DFT results

At the r2SCAN level, Sc2Co3Ge4 (space group Cmce) shows a number of electrons in occupied 3d states per Sc atom of 2.0, a centroid of the occupied Sc 3d PDOS (EF = 0) of -2.27 eV, a number of electrons in occupied 3d states per Co atom of 8.0, a centroid of the occupied Co 3d PDOS (EF = 0) of -1.83 eV, a number of electrons in occupied 4s states per Ge atom of 1.4 and a centroid of the occupied Ge 4s PDOS (EF = 0) of -9.14 eV.